When a sheet of Al6Te5Se is calculated with PET-MAD-S 1.6 (machine-learned potential), the mixing energy relative to isostructural AlTe and AlSe sheets is 5.888 meV per atom. We ran DFT-PBEsol on a freestanding sheet of Al6TeSe5 and found that its mixing energy relative to isostructural AlTe and AlSe sheets is 5.216 meV per atom.